Simulation summary

Formula, Space group, Case, Functional, Fluorine vacancy migration energy for three-dimensional diffusion [eV]
ScAl3F12, "R-3c, No. 167", "ion: F, by: vacancy, directions: 3", "r2SCAN (on a learned potential's structures, which DFT didn't relax again where its forces were small, with any size correction from that potential's own relaxations)", 0.52
Pb2NiF6, "P42/ncm, No. 138", "ion: F, by: vacancy, directions: 3", "r2SCAN+U (on a learned potential's structures, which DFT didn't relax again where its forces were small, with any size correction from that potential's own relaxations)", 0.83